According to DD-PBE0 on HSE06 geometries, Cd on Ga's site next to Si on Ga's site in wurtzite GaN (P63mc) (charge +1, spin 1/2, about C1 symmetry, nucleus: Ga with 4 N at 1.93 to 1.95 Å, 1.95 Å from the atom with the most spin, the higher in isotropic coupling's size of 2 such) (remark: the isotropic part lacks core polarization) has an isotropic ⁶⁹Ga hyperfine coupling a of -79.0 MHz and an axial ⁶⁹Ga hyperfine coupling b (A∥ = a + 2b) of 1.51 MHz.